First-principles data

Within r2SCAN+rVV10, a C atom (bonded to O and Co; one of 2 alike) of intact adsorbed dicobalt hexacarbonyl tert-butylacetylene on pristine Rh(111) (at a coverage of 1.01/nm²) (remark: at best metastable, as a reacted form is lower) is found to have a d_C-O of 1.14 angstrom, a d_C-Co of 1.74 angstrom and a z − z(top heavy atom of the adsorbate-free surface) of 3.3 angstrom.
C on Si's site next to C on Si's site in alpha-quartz SiO2 (P3221) (charge +1, C1 symmetry) was studied in HSE06 at r2SCAN's lattice, where its minimum C-O bond distance at the defect site equals 1.198 angstrom and its avg. C–O separation (3 O neighbours, C of the defect more distant from its closest O) equals 1.273 angstrom.
A C atom (in CO; bonded to O, and to 4 W of the surface) of the adsorbed product of the step CoCp(CO)2 → Co(C5H5)(CO)* + CO* on pristine W(110) (at a coverage of 0.88/nm²) was studied in r2SCAN+rVV10 (remark: the product may have lower forms), where its d_C-O equals 1.26 angstrom, its smallest r(C–W) to a substrate atom equals 1.99 angstrom, its max. C-W bond length (adsorbate-substrate) equals 2.69 angstrom and its z − z(top heavy atom of the adsorbate-free surface) equals 1.5 angstrom.
Within r2SCAN+rVV10, a C atom (bonded to O and Mo; one of 3 alike) of intact adsorbed Mo(CO)6 on pristine Ir(111) (at a coverage of 0.98/nm²) (remark: at best metastable, as a reacted form is lower) is found to have a d_C-O of 1.14 angstrom, a d_C-Mo of 2.00 angstrom and a z − z(top heavy atom of the adsorbate-free surface) of 3.8 angstrom.
A C atom (bonded to O and 3 C; one of 4 alike) of gaseous tetrakis(tert-butoxo)hafnium (Hf(OtBu)4) (isolated-molecule calculation) was studied in r2SCAN+rVV10, where its d_C-O equals 1.41 angstrom and its length of the C–C bond equals 1.53 angstrom.
A C atom (in C5H7O2; bonded to O and 2 C; one of 2 alike) of reacted acetylacetone (enol) (split into C5H7O2 (on Al) and H (on O)) on bare, unpassivated (0001) surface of the α polymorph of Al2O3 (at a coverage of 0.73/nm²) was studied in r2SCAN+rVV10 (remark: other products may be lower), where its d_C-O equals 1.28 angstrom, its length of the shortest carbon–carbon bond equals 1.41 angstrom, its max. C-C bond distance equals 1.49 angstrom and its z − z(top heavy atom of the adsorbate-free surface) equals 2.7 angstrom.
Within r2SCAN+rVV10, a C atom (bonded to O and 2 C, and to O of the surface) of intact adsorbed acetylacetone (enol) on bare (-111) surface of monoclinic HfO2 (at a coverage of 0.76/nm²) (remark: at best metastable, as a reacted form is lower) is found to have a d_C-O of 1.46 angstrom, a length of the shortest carbon–carbon bond of 1.51 angstrom, a max. C-C bond distance of 1.53 angstrom, a distance from adsorbate C to the bonded surface O atom of 1.40 angstrom and a z − z(top heavy atom of the adsorbate-free surface) of 1.1 angstrom.
Within r2SCAN+rVV10, a C atom (in C5MoO5; bonded to O and Mo; one of 3 alike) of reacted Mo(CO)6 (split into C5MoO5 (on Mo and O) and CO (on Mo)) on Mo(110), with half a layer of O in threefold hollows (2×1) (coverage 0.89 per nm²) (remark: other products may be lower) is found to have a d_C-O of 1.14 angstrom, a d_C-Mo of 2.04 angstrom and a z − z(top heavy atom of the adsorbate-free surface) of 2.8 angstrom.
Within r2SCAN+rVV10, a C atom (in C5MoO5; bonded to O and Mo; one of 5 alike) of the adsorbed product of the step Mo(CO)6 → Mo(CO)5* + CO* on pristine Al(111) (at a coverage of 0.91/nm²) (remark: the product may have lower forms) is found to have a d_C-O of 1.15 angstrom, a d_C-Mo of 2.05 angstrom and a z − z(top heavy atom of the adsorbate-free surface) of 2.9 angstrom.
A C atom (bonded to O and 2 C; one of 6 alike) of gaseous tris(acetylacetonato)aluminium (Al(acac)3) (isolated-molecule calculation) was studied in r2SCAN+rVV10, where its d_C-O equals 1.27 angstrom, its length of the shortest carbon–carbon bond equals 1.40 angstrom and its max. C-C bond distance equals 1.50 angstrom.
Within r2SCAN+rVV10, a C atom (bonded to O and 3 C; one of 4 alike) of gaseous tetrakis(tert-butoxo)titanium (Ti(OtBu)4) (isolated-molecule calculation) is found to have a d_C-O of 1.42 angstrom, a length of the shortest carbon–carbon bond of 1.52 angstrom and a max. C-C bond distance of 1.53 angstrom.
A C atom (bonded to O and Mo; one of 5 alike) of intact adsorbed Mo(CO)6 on clean TiN(100) slab (at a coverage of 0.86/nm²) was studied in r2SCAN+rVV10, where its d_C-O equals 1.14 angstrom, its d_C-Mo equals 2.10 angstrom and its z − z(top heavy atom of the adsorbate-free surface) equals 4.6 angstrom.
A C atom (in C6O6W; bonded to O and W, and to N of the surface) of reacted W(CO)6 (turned into C6H2NO6W (with NH2 from the slab, on Si)) on β-Si3N4(0001) (6.0 NH2/nm², 6.0 NH/nm²) (at a coverage of 0.67/nm²) was studied in r2SCAN+rVV10 (remark: other products may be lower), where its d_C-O equals 1.32 angstrom, its d_C-W equals 2.23 angstrom, its distance from adsorbate C to the bonded surface N atom equals 1.32 angstrom and its z − z(top heavy atom of the adsorbate-free surface) equals 0.9 angstrom.
A C atom (bonded to O and Co) of intact adsorbed CoCp(CO)2 on bare amorphous InGaZnO4 substrate (at a coverage of 0.86/nm²) was studied in r2SCAN+rVV10 (remark: one small patch, and a learned potential made the glass; a bond of the surface opens), where its d_C-O equals 1.15 angstrom, its d_C-Co equals 1.72 angstrom and its z − z(top heavy atom of the adsorbate-free surface) equals 0.2 angstrom.
Within r2SCAN+rVV10, a C atom (in C10H9Co2O4; bonded to O and Co, and to 2 Ru and Al of the surface) of reacted dicobalt hexacarbonyl tert-butylacetylene (split into C10H9Co2O4 (on Al and Ru), 2 × CO (on Ru) and H (on Ru)) on clean RuAl(110) slab (at a coverage of 1.00/nm²) (remark: other products may be lower) is found to have a d_C-O of 1.23 angstrom, a d_C-Co of 1.87 angstrom, a smallest r(C–Ru) to a substrate atom of 2.06 angstrom, a max. C-Ru bond length (adsorbate-substrate) of 2.32 angstrom, a distance from adsorbate C to the bonded surface Al atom of 2.35 angstrom and a z − z(top heavy atom of the adsorbate-free surface) of 1.6 angstrom.
Within r2SCAN+rVV10, a C atom (bonded to O and Mo; one of 6 alike) of gaseous hexacarbonylmolybdenum (Mo(CO)6) (isolated-molecule calculation) is found to have a d_C-O of 1.14 angstrom and a d_C-Mo of 2.05 angstrom.
Within r2SCAN+rVV10, a C atom (in C5HF6O2; bonded to O and 2 C; one of 2 alike) of reacted hexafluoroacetylacetone (enol) (split into C5HF6O2 (on Zr) and H (on O)) on hydroxylated monoclinic ZrO2(-111), with 4.5 bridging OH per nm² (coverage 0.75 per nm²) (remark: other products may be lower) is found to have a d_C-O of 1.24 angstrom, a length of the shortest carbon–carbon bond of 1.42 angstrom, a max. C-C bond distance of 1.55 angstrom and a z − z(top heavy atom of the adsorbate-free surface) of 1.6 angstrom.
Within r2SCAN+rVV10, a C atom (in CO; bonded to O, and to 3 Ta of the surface) of the adsorbed product of the step Ru(dmbd)(CO)3 → Ru(dmbd)(CO)2* + CO* (dmbd = 2,3-dimethylbutadiene) on pristine Ta(110) (at a coverage of 0.81/nm²) (remark: the product may have lower forms) is found to have a d_C-O of 1.36 angstrom, a smallest r(C–Ta) to a substrate atom of 2.04 angstrom, a max. C-Ta bond length (adsorbate-substrate) of 2.26 angstrom and a z − z(top heavy atom of the adsorbate-free surface) of 1.3 angstrom.
Within r2SCAN+rVV10, a C atom (in C9H9O3Ru; bonded to O and Ru) of the adsorbed product of the step Ru(dmbd)(CO)3 → C9H9O3Ru* + H* (Ru(dmbd)(CO)3 dissociates at a C-H bond of one of the diene's methyls; dmbd = 2,3-dimethylbutadiene) on Ru(0001)-p(2×2)-O (θ = 1/4, hcp sites) (at a coverage of 0.99/nm²) (remark: the product may have lower forms) is found to have a d_C-O of 1.14 angstrom, a d_C-Ru of 1.89 angstrom and a z − z(top heavy atom of the adsorbate-free surface) of 2.6 angstrom.
Within r2SCAN+rVV10, a C atom (bonded to O and Co; one of 2 alike) of intact adsorbed Co(CO)3(NO) on clean NiSi(010) slab (Miller indices referred to the Pnma cell with b shortest) (at a coverage of 0.89/nm²) (remark: the thin slab distorts; the surface is metastable, as it has a lower form; partly dissociated, with a bond stretched by over 18%; a bond of the surface opens) is found to have a d_C-O of 1.14 angstrom, a d_C-Co of 1.75 angstrom and a z − z(top heavy atom of the adsorbate-free surface) of 2.7 angstrom.
A C atom (in C4FeO4; bonded to O and Fe, and to Cu of the surface; one of 2 alike) of reacted Fe(CO)5 (split into C4FeO4 (on Cu) and CO (on Cu)) on bare Cu(111) (coverage 1.14 per nm²) was studied in r2SCAN+rVV10 (remark: other products may be lower), where its d_C-O equals 1.17 angstrom, its d_C-Fe equals 1.82 angstrom, its distance from adsorbate C to the bonded surface Cu atom equals 2.11 angstrom and its z − z(top heavy atom of the adsorbate-free surface) equals 2.1 angstrom.
Interstitial C in β-Ga2O3 (C2/m) (charge 0, at a 3-fold site of O, C1 symmetry) was studied in r2SCAN, where its C–O bond length at the defect equals 1.255 angstrom and its net spin magnetic moment equals 0 μB.
A C atom (bonded to O, and to Co of the surface) of intact adsorbed CO on clean CoSi2(111) surface with Si–Co–Si trilayer termination (at a coverage of 0.91/nm²) was studied in r2SCAN+rVV10, where its d_C-O equals 1.15 angstrom, its distance from adsorbate C to the bonded surface Co atom equals 1.74 angstrom and its z − z(top heavy atom of the adsorbate-free surface) equals 1.4 angstrom.
Within r2SCAN+rVV10, a C atom (in C8H10O2Ru; bonded to O and Ru, and to 3 Co of the surface; one of 2 alike) of the adsorbed product of the step Ru(dmbd)(CO)3 → Ru(dmbd)(CO)2* + CO* (dmbd = 2,3-dimethylbutadiene) on pristine Co(0001) (at a coverage of 1.19/nm²) (remark: the product may have lower forms) is found to have a d_C-O of 1.23 angstrom, a d_C-Ru of 1.98 angstrom, a smallest r(C–Co) to a substrate atom of 2.03 angstrom, a max. C-Co bond length (adsorbate-substrate) of 2.15 angstrom and a z − z(top heavy atom of the adsorbate-free surface) of 1.6 angstrom.
A C atom (bonded to O and 2 C; one of 6 alike) of gaseous tris(acetylacetonato)iridium (Ir(acac)3) (isolated-molecule calculation) was studied in r2SCAN+rVV10, where its d_C-O equals 1.28 angstrom, its length of the shortest carbon–carbon bond equals 1.40 angstrom and its max. C-C bond distance equals 1.50 angstrom.
Within r2SCAN+rVV10, a C atom (in C7H5CoO2; bonded to O and Co, and to Si of the surface) of reacted CoCp(CO)2 (inserted into a surface Si-Si bond) on Si(100)-(2×1), with one F on each dimer atom (coverage 0.85 per nm²) (remark: other products may be lower) is found to have a d_C-O of 1.38 angstrom, a d_C-Co of 1.76 angstrom, a distance from adsorbate C to the bonded surface Si atom of 1.87 angstrom and a z − z(top heavy atom of the adsorbate-free surface) of -0.1 angstrom.
A C atom (bonded to O and 2 C) of gaseous 4-methylamino-3-penten-2-one (Hacnac) (isolated molecule) was studied in r2SCAN+rVV10, where its d_C-O equals 1.25 angstrom, its length of the shortest carbon–carbon bond equals 1.43 angstrom and its max. C-C bond distance equals 1.51 angstrom.
A C atom (bonded to O and 3 C) of gaseous tert-butanol (tBuOH) (isolated-molecule calculation) was studied in r2SCAN+rVV10, where its d_C-O equals 1.44 angstrom, its length of the shortest carbon–carbon bond equals 1.52 angstrom and its max. C-C bond distance equals 1.53 angstrom.
Within r2SCAN+rVV10, a C atom (in C5H7O2; bonded to O and 2 C, and to N of the surface) of reacted acetylacetone (enol) (split into C5H7O2 (on Al and N) and H (on N)) on clean AlN(10-10) slab (at a coverage of 1.08/nm²) (remark: other products may be lower) is found to have a d_C-O of 1.41 angstrom, a length of the shortest carbon–carbon bond of 1.52 angstrom, a max. C-C bond distance of 1.53 angstrom, a distance from adsorbate C to the bonded surface N atom of 1.56 angstrom and a z − z(top heavy atom of the adsorbate-free surface) of 1.6 angstrom.
Within r2SCAN+rVV10, a C atom (bonded to 2 O, and to Ni of the surface) of intact adsorbed CO2 on clean NiAl(110) slab (at a coverage of 1.08/nm²) (remark: at best metastable, as a reacted form is lower) is found to have a d_C-O of 1.30 angstrom, a distance from adsorbate C to the bonded surface Ni atom of 1.89 angstrom and a z − z(top heavy atom of the adsorbate-free surface) of 1.3 angstrom.